Relaxed structures from a DFT study of the reaction Sb(CH3)3(g) → Sb(CH3)2* + CH3* (dissociative adsorption; Sb(CH3)2 goes to the Sb atom and CH3 to the Ga atom) at two bonded surface atoms (bare Ga and bare Sb) on clean GaSb(110)

They can include metastable forms and reference structures, such as a clean host or a free molecule. Learned potentials proposed many of the starting structures, and made any amorphous part.

A slab (C3Ga30H21Sb31), relaxed in r2SCAN+rVV10 with the first 24 atoms held:
85
Lattice="12.9505 0 0 0 12.2098 0 0 0 27.5" pbc="T T F"
H 2.158 3.586 6
H 6.475 3.586 6
H 10.792 3.586 6
H 2.158 9.691 6
H 6.475 9.691 6
H 10.792 9.691 6
H 0 0.906 6.122
H 4.317 0.906 6.122
H 8.634 0.906 6.122
H 0 7.011 6.122
H 4.317 7.011 6.122
H 8.634 7.011 6.122
Ga 0 0 7.404
Ga 4.317 0 7.404
Ga 8.634 0 7.404
Sb 2.158 4.579 7.404
Sb 6.475 4.579 7.404
Sb 10.792 4.579 7.404
Ga 0 6.105 7.404
Ga 4.317 6.105 7.404
Ga 8.634 6.105 7.404
Sb 2.158 10.684 7.404
Sb 6.475 10.684 7.404
Sb 10.792 10.684 7.404
Ga 2.157 2.973 9.516
Ga 6.476 2.976 9.523
Ga 10.791 2.974 9.52
Ga 2.163 9.075 9.516
Ga 6.472 9.073 9.514
Ga 10.789 9.075 9.516
Sb 4.317 1.45 9.573
Sb 8.633 1.447 9.575
Sb 12.948 1.447 9.573
Sb 4.317 7.546 9.579
Sb 0 7.554 9.577
Sb 8.633 7.551 9.575
Sb 2.159 4.482 11.697
Sb 6.477 4.482 11.714
Sb 10.794 4.481 11.71
Ga 0.002 6.015 11.708
Ga 4.319 6.012 11.712
Ga 8.635 6.014 11.708
Sb 2.158 10.587 11.701
Sb 6.473 10.579 11.702
Sb 10.784 10.575 11.709
Ga 4.321 12.118 11.7
Ga 8.629 12.116 11.705
Ga 12.941 12.105 11.692
Sb 0.001 1.453 13.829
Sb 4.329 1.483 13.833
Sb 8.624 1.473 13.846
Ga 2.154 2.996 13.904
Ga 10.794 2.993 13.926
Sb 4.309 7.539 13.856
Sb 0.007 7.559 13.866
Sb 8.626 7.561 13.86
Ga 2.175 9.097 13.911
Ga 6.455 9.089 13.913
Ga 10.792 9.092 13.93
Ga 6.478 3.041 13.961
Ga 12.944 5.541 15.537
Ga 0 11.676 15.518
Ga 4.343 11.696 15.505
Ga 8.657 11.679 15.514
Ga 8.611 5.564 15.553
Ga 4.283 5.774 15.797
Sb 2.15 4.23 16.236
Sb 2.182 10.407 16.248
Sb 6.444 4.3 16.305
Sb 10.777 4.265 16.279
Sb 6.492 10.39 16.251
Sb 10.803 10.376 16.282
H 1.257 7.752 18.045
Sb 3.866 7.017 18.233
C 1.802 7.182 18.794
H 4.268 9.622 18.849
H 1.387 6.179 18.879
H 5.742 8.705 19.229
C 4.657 8.708 19.292
H 3.973 4.565 19.358
H 5.503 5.407 19.675
C 4.42 5.513 19.655
H 1.747 7.693 19.755
H 4.332 8.617 20.329
H 4.055 5.806 20.639

A slab (C3Ga30H21Sb31), relaxed in r2SCAN+rVV10 with the first 24 atoms held:
85
Lattice="12.9505 0 0 0 12.2098 0 0 0 27.5" pbc="T T F"
H 2.158 3.586 6
H 6.475 3.586 6
H 10.792 3.586 6
H 2.158 9.691 6
H 6.475 9.691 6
H 10.792 9.691 6
H 0 0.906 6.122
H 4.317 0.906 6.122
H 8.634 0.906 6.122
H 0 7.011 6.122
H 4.317 7.011 6.122
H 8.634 7.011 6.122
Ga 0 0 7.404
Ga 4.317 0 7.404
Ga 8.634 0 7.404
Sb 2.158 4.579 7.404
Sb 6.475 4.579 7.404
Sb 10.792 4.579 7.404
Ga 0 6.105 7.404
Ga 4.317 6.105 7.404
Ga 8.634 6.105 7.404
Sb 2.158 10.684 7.404
Sb 6.475 10.684 7.404
Sb 10.792 10.684 7.404
Ga 2.159 2.973 9.516
Ga 6.475 2.974 9.521
Ga 10.79 2.975 9.523
Ga 2.154 9.075 9.516
Ga 6.477 9.075 9.517
Ga 10.794 9.073 9.514
Sb -0.001 1.45 9.573
Sb 4.318 1.447 9.573
Sb 8.633 1.447 9.575
Sb -0.001 7.546 9.578
Sb 4.316 7.554 9.576
Sb 8.634 7.55 9.575
Sb 2.157 4.482 11.698
Sb 6.472 4.481 11.711
Sb 10.789 4.482 11.713
Ga 4.314 6.015 11.708
Ga 8.632 6.013 11.707
Ga 12.948 6.012 11.711
Sb 2.157 10.587 11.702
Sb 6.481 10.575 11.709
Sb 10.792 10.579 11.702
Ga 4.324 12.106 11.693
Ga 8.636 12.117 11.705
Ga 12.945 12.119 11.701
Sb 4.313 1.455 13.831
Sb 8.642 1.473 13.846
Sb 12.937 1.482 13.835
Ga 2.16 2.998 13.907
Ga 6.473 2.994 13.928
Sb 0.005 7.539 13.855
Sb 4.308 7.56 13.866
Sb 8.639 7.56 13.86
Ga 2.139 9.096 13.911
Ga 6.473 9.092 13.93
Ga 10.809 9.089 13.913
Ga 10.788 3.04 13.96
Ga 4.32 5.543 15.537
Ga 4.317 11.676 15.517
Ga 8.61 11.678 15.513
Ga 12.924 11.693 15.505
Ga 8.653 5.564 15.553
Ga 0.029 5.776 15.797
Sb 2.163 4.235 16.239
Sb 2.136 10.406 16.247
Sb 6.487 4.266 16.281
Sb 10.821 4.3 16.304
Sb 6.464 10.376 16.282
Sb 10.774 10.388 16.25
H 3.045 7.752 18.069
Sb 0.437 7.018 18.237
C 2.498 7.172 18.81
H 2.916 6.169 18.885
H 0.053 9.623 18.863
H 11.517 8.719 19.224
H 0.267 4.555 19.338
C 12.602 8.711 19.298
H 11.725 5.451 19.688
C 12.811 5.516 19.652
H 2.548 7.672 19.777
H 12.916 8.612 20.337
H 0.252 5.785 20.633
